Calculated properties

We ran the study of adsorption in the RPA (on RPBE's orbitals and structures) on the (010) facet of magnesium palladium silicide MgPdSi (Pnma) (sites: 2) and found that its E(top) − E(best other site) for H in the RPA is -0.09 eV and its E_top − E_other for CO (RPA, most favorable other site) is 0.49 eV.
We ran the study of adsorption in the RPA (on RPBE's orbitals and structures) on the (011) facet of nickel iridium germanide NiIrGe₂ (P2₁/m) (sites: 2) and found that its E(top) − E(best other site) for H in the RPA is -0.11 eV.
We ran the study of adsorption in the RPA (on RPBE's orbitals and structures) on the (100) surface of Mg3HfPd4Cd2 (C2/m) (sites: 2) and found that its E(top) − E(best other site) for H in the RPA is 0.40 eV.